Task: estimate the HSEsol result for SrPtSi2Ge (space group I4mm).
Answer: average DOS within approximately ±0.4 eV of the Fermi level 0.241 states/eV per atom

Q: What does r2SCAN-L give for Zr6SnPb intermetallic (space group P-6m2) (1 + 1 superlattice)?
A: The average DOS within approximately ±0.4 eV of the Fermi level is 0.985 states/eV per atom.

Q: What does vdW-DF give for ZrI2Cl (space group Ama2) (remark: doubtful)?
A: The average DOS within approximately ±0.4 eV of the Fermi level is 0.628 states/eV per atom.

Q: What does DFT-HSE06 give for Ti6NbMoCu4 intermetallic (space group Pmmm) (1 + 1 superlattice)?
A: The average DOS within approximately ±0.4 eV of the Fermi level is 0.878 states/eV per atom.

Q: What does DFT-PBEsol give for Ir3Au2 (space group R-3m)?
A: The average DOS within approximately ±0.4 eV of the Fermi level is 1.006 states/eV per atom.

Q: What does DFT-r2SCAN give for the niobium molybdenum carbide NbMoC2 (space group P63/mmc)?
A: The average DOS within approximately ±0.4 eV of the Fermi level is 0.738 states/eV per atom.

Task: estimate the DFT-HSE06 result for FePtCo2Pd8 intermetallic (space group Pm).
Answer: average DOS within approximately ±0.4 eV of the Fermi level 0.430 states/eV per atom, spin polarisation in the vicinity of the Fermi level -35.90 % and largest single-site spin moment (m_max) 3.603 μ_B

Task: estimate the DFT-HSE06 result for Hf2CSe (space group R3m).
Answer: average DOS within approximately ±0.4 eV of the Fermi level 0.118 states/eV per atom

Task: estimate the mBEEF result for the radium nitride RaN2 (space group C2/c).
Answer: average DOS within approximately ±0.4 eV of the Fermi level 0.601 states/eV per atom

Q: What does HSE03 give for the hafnium zirconium carbide Hf2Zr2C (space group P4/mmm) (1 + 1 superlattice)?
A: The average DOS within approximately ±0.4 eV of the Fermi level is 0.946 states/eV per atom.

Task: estimate the DFT-PBEsol result for Hf6MnInBi (space group P-6).
Answer: average DOS within approximately ±0.4 eV of the Fermi level 0.925 states/eV per atom

Task: estimate the WC result for NbFe2Pt intermetallic (space group P4/mmm).
Answer: average DOS within approximately ±0.4 eV of the Fermi level 0.891 states/eV per atom, spin polarisation in the vicinity of the Fermi level -47.23 % and largest single-site spin moment (m_max) 1.633 μ_B